Computed values

Ga4PN3 (P-43m) (on the lattice of Al4PN3) was studied in PET-OMAD-S (machine-learned potential), where its bulk modulus equals 180 GPa.
V4CP2 (P-62m) (uniaxial strain ∥ [11-20]: -3%) was studied in PET-OMAD-S (machine-learned potential) (remark: doubtful: the cell isn't fully relaxed), where its atomic volume equals 11.3 Å³/atom.
Within MACE-MPA-0 (machine-learned potential), IrCu3 (Cmmm) is found to have an atomic volume of 12.7 Å³/atom.
TaW5Mo2 (Pm) was studied in MACE-MPA-0 (machine-learned potential) (remark: without LO-TO splitting), where its highest phonon wavenumber at q = 0 (without LO–TO splitting) equals 234 cm^-1.